DFT results

Compound	Case	Theory	Remark	0/-1 trap level above the Si0.5Ge0.5 valence band edge [eV]
V_Si near the interface of SiO2 on strain-relaxed Si0.5Ge0.5(001)	4.9 Å into the Si0.5Ge0.5 from interface 2, at a site bonded to 2 Ge + 2 Si	HISS	one site in one model; a metastable level in HSE06; a nearby site is lower; a lower state of another sort isn't counted; the same calculation in HSE06 missed its lab check	0.72